Within r2SCAN+rVV10 with HSE06 band edges, a V$_{\mathrm{S}}$ center in hafnium sulfide (HfS$_2$) in P6$_3$/mmc, #194 (at the defect's most favorable μ limit) (remark: further charges may be stable) is found to have a defect formation enthalpy with the Fermi energy at midgap of 1.36 eV.